Calculated properties

| compound | symmetry | functional | rigidity modulus [GPa] | tensile modulus [GPa] | Poisson's ratio | D_calc [g/cm^3] | bulk modulus under hydrostatic loading [GPa] | universal anisotropy index A^U |
|---|---|---|---|---|---|---|---|---|
| tetragonal Al2Pd9Te | No. 123 | r²SCAN | 46.1 | 127 | 0.37 | 10.4 | 168 | 0.88 |
| rhombohedral MoCrF6 | No. 148 | r2SCAN+U | 30.7 | 69.9 | 0.14 | 4.23 | 28.3 | 4.9 |
| cubic Zn13Yb | No. 226 | r²SCAN | 50.2 | 127 | 0.26 | 7.88 | 89.5 | 0.35 |
| Ba2ScAlTe5 | Cmc21 | r2SCAN+rVV10 | 17.4 | 44.6 | 0.28 | 5.29 | 32.8 | 1.1 |